amorphous InGaZnO4 cooled from the melt at 270 K/ps, O atom (bonded to 3 In and 1 Ga; 3.43 Å from the defect) at interstitial H (charge +1; as a hydroxyl; nearest metals Zn at 2.4 Å, Zn at 2.5 Å, Zn at 2.6 Å, Ga at 2.6 Å and In at 2.6 Å) | LAK on r²SCAN geometries (remark: such values missed their lab check; a learned potential made the glass) | ¹⁷O quadrupolar coupling constant C_Q: 1.46 MHz